Simulation summary

## Si(100)-(2×1), with one OH and one H on each dimer, and every OH on the same side of the row, then modified (OH replaced by Cl: 3.4 per nm²), recoil ejection of Cl from the surface, kick along the outward normal to the Cl atom, which has 1 Cl-Si bond to the surface and is outermost, 1.18 nm² cell at 0 K
r²SCAN molecular dynamics results
remark: not checked against measurements
estimated final outward KE of ejected Cl following a recoil of 5.035 eV: 0.10 eV
estimated final outward KE of ejected Cl following a recoil of 6.065 eV: 1.40 eV

## step from cyclo[C(C(CH3)2)CHCHC(CH3)CHCH]* and O* (initial state) to cyclo[C(C(CH2)(CH3))CHCHC(CH3)CHCH]* and OH* (final state) on the Ru(0001) facet
harmonic transition-state theory on rev-vdW-DF2 results
remark: this method missed its lab check on barriers
lg(kf/s⁻¹) at 200 °C, site-normalised, unit coverages: -1.9
lg(kf/s⁻¹) at 300 °C, site-normalised, unit coverages: 0.7
lg(kf/s⁻¹) at 400 °C, site-normalised, unit coverages: 2.5
log10(k_rev/s⁻¹) at 300 °C, per site at unit coverages: 2.1

## the aqueous cleavage of the Si-N bond of Si(OH)3-NH2 (a cluster model of silicon nitride) by acid hydrolysis with H3O⁺, 3 further explicit waters, etchant at 1 mol/L, associative path
LC-ωPBE-D3(BJ)/SMD//B3LYP-D4 results
remark: this method missed its lab check
ΔG(separated reactants → reactant complex) at 25 °C: -5.8 kJ/mol
G(TS1) − G(separated reactants) for Si–O formation at 25 °C: 4.7 kJ/mol
ΔG of the first intermediate (adduct) vs. separated reactants at 25 °C: -9.6 kJ/mol
ΔG(IM2) relative to isolated reactants (adduct, T = 25 °C): 3.5 kJ/mol
G(TS3, Si-N breaking) − ΣG(isolated reactants) at 25 °C: 21.4 kJ/mol
ΔG of the product complex vs. separated reactants (25 °C): -66.6 kJ/mol

## γ-indium monoselenide in R3m, interstitial N, μi = μi(pure element) for every species
HSE06 hybrid DFT results
remark: a lower state may be missing; not checked against measurements
energy of defect formation with the Fermi level at the gap centre: 2.73 eV
defect charge state q (EF at midgap): -1 e
formation energy in the +1 charge state with the Fermi level at the valence band maximum: 2.94 eV
formation energy in the 0 charge state with the Fermi level at the valence band maximum: 2.97 eV
formation energy in the -1 charge state with the Fermi level at the valence band maximum: 3.31 eV

## Al(CH3)2Br adsorbed on Al-terminated γ-TiAl(110)
optB88-vdW//rev-vdW-DF2 results
remark: the same calculation in rev-vdW-DF2 missed its lab check on binding energies
ΔG of adsorption at 200 °C and a pressure of 10 Pa, harmonic adsorbate model: 0.05 eV
ΔG of adsorption at 300 °C and a pressure of 10 Pa, harmonic adsorbate model: 0.33 eV
ΔG of adsorption at 400 °C and a pressure of 10 Pa, harmonic adsorbate model: 0.61 eV

## cubic Cu (copper) in Fm-3m, (111) cleavage through a layer of substitutional Pt on Cu sites, Pt areal density 4.52 nm⁻², i.e. 1 per 4 in-plane primitive cells, uncharged cell, interlayer spacing 2.06 Å at the cut
r2SCAN meta-GGA results
unrelaxed cleavage energy at full separation: 3.069 J m-2

## Si-for-C substitution in the near-interface region of SiO2 on polar-oriented 4H-SiC, C-terminated (000-1) 4H-SiC/SiO2 interface 2, site 0.4 Å from it on the 4H-SiC side, bonded to 4 Si
HSE06 hybrid DFT results
remark: one site in one model
total spin magnetisation in charge state +1: 1 μB
d(Si–Si), shortest bond of the Si atom, q = +1: 2.19 Å
intrinsic atomic orbital (IAO) partial charge of Si in charge state +1: -0.20 e
Hirshfeld spin on the main spin-bearing atom, Si, q = +1: 0.24 μB

## Si vacancy on the Rh/Si-terminated (101) surface of MnP-type RhSi, surface atoms repositioned to the most stable arrangement identified in the cell of the ideal termination
PBEsol + transition-state theory with r²SCAN vibrations results
remark: the same calculation in r2SCAN missed its lab check on pure metals' adatoms; a lower path may exist
log10 D_defect (cm²/s) at 300 °C, ⊥ [010]: -24.9
log10 of the mass-transfer surface diffusivity δs·Ds in cm^3/s across [010] at 100 °C, stoichiometric composition: -60.0
log10 of the mass-transfer surface diffusivity δs·Ds in cm^3/s across [010] at 300 °C, stoichiometric composition: -41.8
log10 of the mass-transfer surface diffusivity δs·Ds in cm^3/s across [010] at 400 °C, stoichiometric composition: -36.8

## β-ZrF4(-111) slab, reaction Zr(OCH3)2* + 2 F* → Zr vacancy + ZrF2(OCH3)2(g) at a top Zr atom (originally bonded to 6 F), lateral cell area of 1.80 nm²
HSE06-D3(BJ)//r²SCAN+rVV10 results
remark: not checked against measurements
energy change on desorption of the etch product: 2.80 eV

## clean tungsten (110) surface, MoF6 adsorbed on a full inhibitor layer of acetylacetone (enol) (bound by Hacac → C5H7O2* + ½ H2; 2.7 per nm²), lateral cell area: 1.48 nm²
r²SCAN+rVV10 results
remark: it binds more strongly between the inhibitors; the adsorbed precursor is ionized, so this holds only at about one per cell
minimum interatomic distance between F of the adsorbed molecule and H of the inhibitor layer: 2.14 Å
Δz of the precursor's Mo from the undisturbed layer's top heavy atom, positive above it: 2.3 Å
net Bader charge on the adsorbed molecule: -0.78 e

## the 180° domain wall on (11-20) in wurtzite ZnO, the armchair inversion boundary
r²SCAN+rVV10 results
remark: not checked against measurements; small changes of the gap are unreliable
theoretical bandgap energy (of a single domain, on the supercell's k-mesh): 1.21 eV
theoretical bandgap energy (with the walls, on the supercell's k-mesh): 1.21 eV
valence band maximum referenced to the monodomain VBM: 0.03 eV
conduction band edge relative to a single domain's: 0.03 eV

## the reactant complex of the gas-phase reaction Si(CH3)3(OCH3) + Si(OH)(OSiH3)3 → Si(OH)(CH3)3 + Si(OCH3)(OSiH3)3, singlet; second reactant: a molecular model of a lone silanol; surface modeled: silica
PW6B95-D3(BJ)//ωB97X-D3(BJ) results
remark: not checked against measurements
enthalpy relative to the separated reactants at 298 K: -42.5 kJ/mol

## gas-phase dissociative ionization e⁻ + IrCp(NH3) → Ir(NH3)⁺ + Cp + 2 e⁻
r²SCAN-D4//ωB97X-D3(BJ) results
remark: not checked against measurements
thermochemical onset at 0 K: 10.55 eV

## dehydrated amorphous SiO2 surface exposing strained silicon atoms and bearing 1.4 free OH groups per square nanometer, C atom (bonded to 3 H and O) of intact adsorbed SiMe3(OMe), at a coverage of 0.69/nm²
HSE06 ΔSCF on r²SCAN+rVV10 geometries results
remark: its lab check passed, but had no case like this; one small patch, and a learned potential made the glass; the surface is metastable, as it has a lower form
C 1s BE (vs. E_vac of the adsorbate-free surface, one-point calibration to experiment): 293.26 eV

## C-for-S substitution in suspended single-layer GeS with puckered (phosphorene-like) structure
r²SCAN+rVV10 with spin–orbit coupling results
remark: such values missed their lab check
donor level (+1/0) above Ev: -0.32 eV
donor level (+1/0) below Ec: 2.27 eV
ε(+1/0) vs. vacuum: -5.65 eV
acceptor level (0/−1) above Ev: 1.23 eV
acceptor level (0/−1) below Ec: 0.72 eV
ε(0/-1) vs. vacuum: -4.10 eV

## amorphous Al2O3 with 7.2 OH per nm², reaction O-H* + Hf(MeCp)2Me(OMe) → O-Hf(MeCp)2(OMe)* + CH4 (Hf(MeCp)2Me(OMe) = methoxo(methyl)bis(methylcyclopentadienyl)hafnium), 2.22 nm² cell
rev-vdW-DF2//r²SCAN+rVV10 results
remark: not checked against measurements; one patch of a glass that a learned potential made; the slab has a lower form
ΔEr for forming the adsorbed products from the non-interacting reactants: -2.49 eV
reaction energy from the separated reactants to the separated products: -2.25 eV
reaction energy for desorption of the gaseous product: 0.24 eV

## isolated Xe⁰–Xe⁰ atom pair, lowest-energy state found, with respect to the isolated atoms
scalar-relativistic Hartree-Fock results
remark: the same calculation in r2SCAN missed its lab check on noble gases' repulsion below 80 eV
pair potential V(r) at r = 0.8 Å: 843.9 eV
pair potential V(r) at r = 0.9 Å: 551.6 eV
pair potential V(r) at r = 1 Å: 368.1 eV
pair potential V(r) at r = 1.1 Å: 253.7 eV
pair potential V(r) at r = 1.2 Å: 180.3 eV
pair potential V(r) at r = 1.3 Å: 131.2 eV

## one Cd atom on free-standing monolayer h-BN with a six-atom hole (one ring) whose 6 rim atoms each carry one H
HSE06+rVV10 on r²SCAN+rVV10 geometries results
remark: the same calculation in r2SCAN+rVV10 missed its lab check
Eb at the lowest-energy site, relative to the free atom (positive = bound): 0.17 eV
penetration transition-state energy vs. free atom: 1.91 eV
relative energy of the deepest site (zero: adatom on pristine sheet): -0.01 eV
transition-state energy for passing through the sheet, relative to an adatom on the pristine sheet: 2.07 eV

## bixbyite indium(III) oxide in Ia-3, N incorporated on the O sublattice paired with F incorporated on the O sublattice, charge +1, spin 1/2, about C1 symmetry, nucleus: In with 5 O at 2.09 to 2.21 Å and 1 N at 2.54 Å, 2.54 Å from the atom with the most spin
DD-PBE0 on HSE06 geometries results
spin density integrated over the atom's Voronoi cell: 0.015 electrons

## La,Nb-codoped polar orthorhombic HfO2 (Pca2₁) with 6.25% La and 6.25% Nb on the cation sites, unstressed, one Hf28La2Nb2O64 SQS, uniform polarization inversion, polar → tetragonal → reversed polar
r²SCAN+rVV10 results
remark: this method missed its lab check; the tetragonal structure is distorted; real films switch at far lower fields
intrinsic coercive field from the maximum slope of the switching path, forward: 15.1 MV/cm
backward-switching intrinsic Ec, from the steepest gradient of the energy–polarization path: 16.3 MV/cm

## cubic NiAl (nickel monoaluminide) in Pm-3m, unsupported 0.74-nm-thick nanosheet with (111) faces, made, thickness 9 atomic layers, two Al-terminated surfaces, plus an ordered top-side H adlayer, areal density 7.1 at./nm², T = 300 K, I ∥ [10-1]
RPBE on rescaled r²SCAN geometries results
remark: not checked against measurements
width-normalised Sharvin conductance GSh/W: 6.71 G₀/nm
specific ballistic conductance Gb/A: 0.687 ×10¹⁵ S/m²
ballistic conductance per area normalized to the bulk value: 0.689
σ/σ_bulk (same constant τ): 0.632
ballistic conductance relative to the clean film along the same crystal direction: 0.675

## a-InGaZnO4 model prepared by cooling at 3 K/ps, O atom (bonded to 2 Ga and 2 Zn; 3.44 Å from the defect) at an O vacancy holding one H (charge -1; as H on metal; the missing O was bonded to 2 In and 1 Ga; nearest metals Ga at 1.5 Å, In at 1.8 Å, In at 2.3 Å, Zn at 3.1 Å and Zn at 3.2 Å)
r2SCAN meta-GGA results
remark: not checked against measurements; a learned potential made the glass; it may ionize in a larger cell; metals trap two of the electrons, and in HSE06 such forms are almost never as stable as charge +1; without the cell's charged background, about 0.2 eV higher per unit of positive charge; with the core hole its sign may differ
initial-state ΔBE(O 1s) vs. the O mean in the defect-free film: 0.51 eV
change in the atom's initial-state O 1s binding energy on introducing the defect: -0.08 eV

## the gas-phase ion-pair formation e⁻ + AcOEt → CH3CHOC(O)CH3⁺ + H⁻ + e⁻, parent molecule: ethyl acetate
ωB97M-V//ωB97X-D3(BJ) results
remark: not checked against measurements
thermochemical onset at 0 K: 9.91 eV

## near-interfacial N-centered dangling bond (back-bond atoms: 2 Si) in a nitrided-SiO2-on-Si(110) structure, 0.3 Å into the amorphous SiO2 from interface 2, total charge 0, reaction: N-H → bare N + H in a nearby bond
RPBE + transition-state theory with a kT/h prefactor results
remark: one path at one site in one model; not checked against measurements
log₁₀ of the forward reaction rate (s⁻¹) including zero-point energy at 125 °C: -21.6
log₁₀ of the forward reaction rate (s⁻¹) including zero-point energy at 400 °C: -7.3
log10(k_rev/s⁻¹) with zero-point energy correction at 125 °C: 2.8
log10(k_rev/s⁻¹) with zero-point energy correction at 400 °C: 7.1